Simulation summary

| formula | space group | system | functional | result |
|---|---|---|---|---|
| Pd<sub>5</sub>Pt(100) surface | C2/m | 9.0 Å thin film | optPBE-vdW | density of states within about 0.2 eV of the Fermi level 2.167 states/eV per atom |
| SnVS<sub>2</sub>Se<sub>2</sub> | P2/m | two-dimensional structure, 1-layer slab | LDA | theoretical band gap 0.00 eV |